- Zr2BTe (P63/mmc): DFT-PBEsol lowest zone-center optical phonon frequency (negative if imaginary) 91.86 cm-1, ab-plane electron-phonon resistivity at 300 K 35.76 micro-ohm cm, phonon-limited electrical resistivity ρ_c at 300 K 33.76 micro-ohm cm, λ_e-ph 0.573, electron mean free path at 300 K 4.697 nm
- O (C2/m): DFT (LDA) volume per atom 10.7 Å³ per atom
- LaNi2PC (Cmcm): DFT (LDA) density of states within about 0.2 eV of the Fermi energy 0.806 states/eV per atom
- Sr2Mg2Zn2Si3Ge (C2): rev-vdW-DF2 (remark: doubtful: it includes the strain energy of another functional's geometry) enthalpy of formation -0.37 eV per atom
- Ag7TaO6 (R3): DFT-PBEsol electron effective mass 0.47 m_0
- PbSi3C3Sn (Pm), +2% (001) biaxial strain: DFT-PBEsol density of states within about 0.2 eV of the Fermi energy 0.290 states/eV per atom, ΔE vs. the undeformed cell 8.048 meV/atom, direction-averaged in-plane stress σ_ip (positive for tension) 3.966 GPa
- Au3Cu5 (Cmmm), P = 9 GPa: PET-MAD-S 1.6 (machine-learned potential) volume per atom 13.1 Å³ per atom
- gamma-TeO2 (P212121), -2.4% strain applied along the [100] axis: DFT-PBEsol static dielectric constant ε_0 19.0; vs measured: unstrained TeO2 (P41212): static permittivity 23.4 (single crystal, 298 K)